DFT results

According to PBE+D3(BJ), ordered HfS$_{0.5}$Se$_{1.5}$ [P3m1, trigonal] (uniaxial strain ε = -1.2% along [11$\bar{2}$0]) has an average lateral strain of 0.212 %. At the DFT (r2SCAN) level, β-Fe$_{2}$PO$_{5}$ (uniaxial strain ε = +0.8% along [001]) shows an average lateral strain of -0.216 %. At the DFT-PBEsol level, rhombohedral AgBiSe2 [R-3m] (+2.4% uniaxial strain along [11-20]) shows an average lateral strain of -0.917 %. At the DFT-PBE level, Co2 Rh1 [P$\bar{6}$m2, hexagonal] (uniaxial strain ε = -2% along [0001]) shows an average lateral strain of 0.485 %.